First-principles data

Within DFT-r2SCAN, BiCu4P10 (space group R3m, #160) is found to have a (ρλ)_max (worst transport axis) of 66.9 ×10⁻¹⁶ Ω m².
Within DFT-r2SCAN, CuNi2Co (space group R3m, #160) is found to have a Co atomic magnetic moment μ(Co) of 2.00 μ_B.